Simulation summary

Q: What does r2SCAN+rVV10 give for antipolar orthorhombic (Pbca) ZrO2 with Y on 6.25% of the cation sites and Ta on 6.25% of the cation sites (clamped to the polar phase's (001) plane at -2% biaxial strain, in its own lowest orientation, one quasi-random Zr28Y2Ta2O64 cell)?
A: The effective number of nearest neighbors of O is 3.4 and the d_mean(O), bond length is 2.143 Å.

Q: What does r2SCAN+rVV10 give for Y-doped m-Hf₀.₅Zr₀.₅O₂ (P21/c), 6.25 cat% Y, with 1.56% compensating O vacancies (epitaxially strained to the (001) plane of the polar phase at +1% biaxial strain, in its own lowest-energy orientation, single Hf₁₅Zr₁₅Y₂O₆₃ SQS)?
A: The effective number of nearest neighbors of O is 3.4 and the d_mean(O), bond length is 2.143 Å.

Task: estimate the r2SCAN+rVV10 result for tetragonal (P42/nmc) Hf0.5Zr0.5O2 with Te on 3.12% of the cation sites (stress-free, one quasi-random Zr16Hf15TeO64 cell).
Answer: effective number of nearest neighbors of O 3.3 and d_mean(O), bond length 2.142 Å

Q: What does r2SCAN+rVV10 give for La-doped, O-deficient tetragonal Hf₀.₅Zr₀.₅O₂ (P42/nmc) with La on 12.5% of cation sites and compensating vacancies on 3.12% of O sites (epitaxially strained to the (111) plane of the polar phase at -2% biaxial strain, in its own lowest-energy orientation, single Hf₁₄Zr₁₄La₄O₆₂ SQS) (remark: the tetragonal cell is distorted, and is tetragonal only on average)?
A: The effective number of nearest neighbors of O is 3.3 and the d_mean(O), bond length is 2.154 Å.